DFT results

compound & symmetry & system & functional & near-Fermi-level density of states (DOS, window half-width ≈ 0.2 eV) [states/eV per atom] \\
\hline
K2MgHgBr6 & P4/mmm & at 4.5 GPa & GGA-PBE & 0.039 \\